r²SCAN+rVV10 gives MnBr3 (P-31m) a theoretical density of 4.53 g cm⁻³, an E_hull (compound itself excluded from the hull) of 29 meV/atom, a cohesive energy E_c of 2.89 eV/atom and a D(E_F) of 0.96 per eV per atom.
rev-vdW-DF2 predicts that NaHTe (R3m) has a theoretical density of 3.49 g cm⁻³ and an E_hull (compound itself excluded from the hull) of 125 meV/atom.
GGA-PBEsol predicts that ZnNa2SiS4 (I-4) has a theoretical density of 2.56 g cm⁻³.
r²SCAN+rVV10 gives Sr2Zn2I (R-3m) a theoretical density of 4.70 g cm⁻³, a cohesive energy E_c of 2.54 eV/atom and a D(E_F) of 0.48 per eV per atom.
r²SCAN+D4 gives WO2I2 (Imm2) a theoretical density of 6.29 g cm⁻³ and an E_hull (compound itself excluded from the hull) of -28 meV/atom. Experiment gives WO2I2 (phase not stated) a density of 6.39 g/cm³.
r²SCAN+D4 predicts that GeSe2 (Pna21) has a theoretical density of 4.72 g cm⁻³ and an E_hull (compound itself excluded from the hull) of 25 meV/atom. When GeSe2 (amorphous) is measured, the density is 4.16 g/cm³ (293 K).
r²SCAN+rVV10 predicts that InYP2 (P3m1) has a theoretical density of 4.47 g cm⁻³, an E_hull (compound itself excluded from the hull) of 234 meV/atom and a cohesive energy E_c of 4.41 eV/atom.
r²SCAN+D4 predicts that AuIrTe4 (P-3m1) has a theoretical density of 9.97 g cm⁻³, an E_hull (compound itself excluded from the hull) of 114 meV/atom and a D(E_F) of 0.63 per eV per atom.
r²SCAN gives BiDyRa2O6 (Fm-3m) a theoretical density of 9.33 g cm⁻³ and an E_hull (compound itself excluded from the hull) of -122 meV/atom.
r²SCAN gives RhCd (Pm-3m) a theoretical density of 10.97 g cm⁻³, an E_hull (compound itself excluded from the hull) of 38 meV/atom, a cohesive energy E_c of 3.35 eV/atom and a D(E_F) of 0.60 per eV per atom.
r²SCAN predicts that Th3RhAl3Si2 (P-62m) has a theoretical density of 8.20 g cm⁻³, an E_hull (compound itself excluded from the hull) of 51 meV/atom, a cohesive energy E_c of 5.55 eV/atom and a D(E_F) of 0.51 per eV per atom.
r²SCAN gives Pb2K2S3 (I213) a theoretical density of 4.36 g cm⁻³ and an E_hull (compound itself excluded from the hull) of -4 meV/atom.
r²SCAN gives Cu3Na3P2 (R-3m) a theoretical density of 3.65 g cm⁻³, an E_hull (compound itself excluded from the hull) of -17 meV/atom and a cohesive energy E_c of 3.12 eV/atom.
r²SCAN+rVV10 gives RbSbTe2 (R-3m) a theoretical density of 5.21 g cm⁻³, an E_hull (compound itself excluded from the hull) of -4 meV/atom and a cohesive energy E_c of 2.76 eV/atom.
vdW-DF3-opt2 predicts that Zn2P2Se6 (P-1) has a theoretical density of 4.64 g cm⁻³ and an E_hull (compound itself excluded from the hull) of 26 meV/atom.
r²SCAN gives TiGa2Si (I4/mmm) a theoretical density of 6.03 g cm⁻³, an E_hull (compound itself excluded from the hull) of 117 meV/atom, a cohesive energy E_c of 4.04 eV/atom and a D(E_F) of 0.50 per eV per atom.
r²SCAN predicts that YRb2F5 (Cmcm) has a theoretical density of 3.92 g cm⁻³, an E_hull (compound itself excluded from the hull) of 18 meV/atom and a cohesive energy E_c of 4.98 eV/atom.
rev-vdW-DF2 predicts that Li2MgZnSb2 (I-42d) has a theoretical density of 4.18 g cm⁻³ and an E_hull (compound itself excluded from the hull) of 16 meV/atom.
GGA-PBE gives SnCu2Mg (Fm-3m) a theoretical density of 6.78 g cm⁻³, an E_hull (compound itself excluded from the hull) of 121 meV/atom, a cohesive energy E_c of 2.96 eV/atom and a D(E_F) of 0.30 per eV per atom.
r²SCAN+rVV10 predicts that Mo2V2O11 (C2) has a theoretical density of 3.94 g cm⁻³, an E_hull (compound itself excluded from the hull) of 28 meV/atom and a cohesive energy E_c of 5.80 eV/atom.
GGA-PBEsol gives TbLiNa2Cl6 (R3) a theoretical density of 2.91 g cm⁻³.
r²SCAN predicts that SrLiN (P42/mmc) has a theoretical density of 3.34 g cm⁻³, an E_hull (compound itself excluded from the hull) of -15 meV/atom and a cohesive energy E_c of 3.33 eV/atom.
r²SCAN gives ZnHgBa2N2 (I4/mmm) a theoretical density of 7.62 g cm⁻³, an E_hull (compound itself excluded from the hull) of 541 meV/atom and a cohesive energy E_c of 2.64 eV/atom.
r²SCAN gives AgSbSe2 (R-3m) a theoretical density of 6.75 g cm⁻³, an E_hull (compound itself excluded from the hull) of 31 meV/atom and a cohesive energy E_c of 2.83 eV/atom. Measurements on AgSbSe2 (R-3m) find a density of 6.6 g/cm³ (rhombohedral).